{"compound": "the gas-phase ion-pair formation e⁻ + Zn(OH)(acac) → Zn(OH)⁺ + acac⁻ + e⁻", "system": "acac: acetylacetonato", "method": "B2GP-PLYP-D3(BJ)//ωB97X-D3(BJ)", "remark": "not checked against measurements", "thermochemical threshold at 0 K [eV]": 10.05}
{"compound": "gas-phase DI channel e⁻ + WH2Cl2 → 2e⁻ + WHCl2⁺ + H", "method": "ωB97M-V//ωB97X-D3(BJ)", "remark": "not checked against measurements", "thermochemical threshold at 0 K [eV]": 11.09}
{"compound": "dissociative electron ionisation of isolated SiCl2(PH3) (products: SiCl2, PH3⁺, 2 e⁻)", "method": "CCSD(T)//ωB97X-D3(BJ)", "remark": "not checked against measurements", "thermochemical threshold at 0 K [eV]": 10.07}
{"compound": "the gas-phase dissociative electron attachment e⁻ + AlBr2I → AlBrI⁻ + Br", "method": "CCSD(T)//ωB97X-D3(BJ)", "remark": "not checked against measurements", "thermochemical threshold at 0 K [eV]": 1.57}
{"compound": "the gas-phase ion-pair formation e⁻ + SiOF(OH) → SiO(OH)⁺ + F⁻ + e⁻", "method": "r²SCAN-D4//ωB97X-D3(BJ)", "remark": "not checked against measurements", "thermochemical threshold at 0 K [eV]": 12.16}
{"compound": "gas-phase DI channel e⁻ + TaClBr3 → 2e⁻ + TaClBr2⁺ + Br", "method": "r²SCAN-D4//ωB97X-D3(BJ)", "remark": "not checked against measurements", "thermochemical threshold at 0 K [eV]": 11.13}
{"compound": "the gas-phase ion-pair formation e⁻ + IrO → Ir⁺ + O⁻ + e⁻", "method": "B2GP-PLYP-D3(BJ)//ωB97X-D3(BJ)", "remark": "not checked against measurements; a ground state's spin is unsure", "thermochemical threshold at 0 K [eV]": 12.23}
{"compound": "gas-phase dissociative ionization e⁻ + SiMe(NH2)3 → SiMe(NH2)2⁺ + NH2 + 2 e⁻", "method": "B2GP-PLYP-D3(BJ)//ωB97X-D3(BJ)", "remark": "not checked against measurements", "thermochemical threshold at 0 K [eV]": 10.08}
{"compound": "EI fragmentation TaI + e⁻ → I⁺ + Ta + 2e⁻ in the gas phase", "method": "CCSD(T)//ωB97X-D3(BJ)", "remark": "not checked against measurements; includes a large, rough spin-orbit shift; a ground state's spin is unsure; an atom's spin-orbit lowering may be too small", "thermochemical threshold at 0 K [eV]": 12.54}
{"compound": "gas-phase ion-pair formation e⁻ + SiHMe(OEt) → SiMe(OEt)⁺ + H⁻ + e⁻", "method": "B2GP-PLYP-D3(BJ)//ωB97X-D3(BJ)", "remark": "not checked against measurements", "thermochemical threshold at 0 K [eV]": 9.45}
{"compound": "gas-phase ion-pair formation e⁻ + AlMe3(PMe3) → AlMe3⁻ + PMe3⁺ + e⁻", "method": "ωB97M-V//ωB97X-D3(BJ)", "remark": "not checked against measurements", "thermochemical threshold at 0 K [eV]": 8.85}
{"compound": "dissociative electron attachment to gas-phase Ir(PH3) giving Ir⁻ + PH3", "method": "PBE0-D3(BJ)//ωB97X-D3(BJ)", "remark": "not checked against measurements", "thermochemical threshold at 0 K [eV]": 0.69}
{"compound": "the gas-phase dissociative ionization e⁻ + SiH2(OH) → SiH2 + OH⁺ + 2 e⁻", "method": "r²SCAN-D4//ωB97X-D3(BJ)", "remark": "not checked against measurements", "thermochemical threshold at 0 K [eV]": 17.47}
{"compound": "gas-phase dissociative electron attachment e⁻ + Zr(NH2)3(NMe2) → Zr(NH2)2(NMe2)⁻ + NH2", "method": "ωB97M-V//ωB97X-D3(BJ)", "remark": "not checked against measurements", "thermochemical threshold at 0 K [eV]": 4.16}
{"compound": "gas-phase dissociative electron attachment e⁻ + ZrCp(NH2)3 → Zr(NH2)3 + Cp⁻", "method": "r²SCAN-D4//ωB97X-D3(BJ)", "remark": "not checked against measurements", "thermochemical threshold at 0 K [eV]": 2.19}
{"compound": "dissociative electron attachment to gas-phase NHBr giving NBr⁻ (a weakly bound complex of fragments) + H", "method": "PBE0-D3(BJ)//ωB97X-D3(BJ)", "remark": "not checked against measurements", "thermochemical threshold at 0 K [eV]": 2.25}